## the reaction RuCl2(CO)3* → RuCl2(CO)2* + CO* on Al-terminated RuAl(100) precovered with 5.6 CH3 per nm², 1.07 nm² cell
RPBE//rev-vdW-DF2 results
remark: the layer rearranges into a higher form than its reference, and a lower one may exist; any barrier to entering the layer is left out
apparent activation barrier, referenced to the gas-phase reactant: 0.70 eV

## non-crystalline In–Ga–Zn oxide with [In]:[Ga]:[Zn] = 10:1:1, O atom (bonded to 3 In and 1 Zn; to 3 In without the defect; 3.63 Å from the defect) at interstitial H (charge -1; as a hydroxyl; nearest metals In at 2.5 Å, In at 2.7 Å, In at 2.8 Å, Ga at 2.8 Å and Ga at 2.9 Å)
HSE06 on r2SCAN geometries results
remark: such values missed their lab check; a learned potential made the glass; it may ionize in a larger cell; metals trap two of the electrons, and in HSE06 such forms are almost never as stable as charge +1
¹⁷O quadrupole coupling constant (C_Q): 4.02 MHz